SbAs3O2S4 (Cm) was studied in MACE-MPA-0+D3(BJ) (machine-learned potential) (remark: doubtful: the cell and its end members may not have kept one structure), where its alloy formation enthalpy from the Cmc21 parent compounds As2OS2 and Sb2OS2 equals 22.93 meV/atom.
Sb3AsO2S4 (Cm) was studied in r2SCAN+D3(BJ) (remark: doubtful: the cell and its end members may not have kept one structure), where its alloy formation enthalpy from the Cmc21 parent compounds As2OS2 and Sb2OS2 equals 13.84 meV/atom.